Simulation summary

Formula & Space group & Functional & Remark & Result \\
\hline
PtSe & P6$_{3}$/mmc & PBEsol & - & density of states within about 0.4 eV of the Fermi energy 0.549 states/eV per atom \\
Sr2GeO4 & P21/c & AM05 & doubtful: it includes the strain energy of another functional's geometry & heat of formation -2.6 eV/atom \\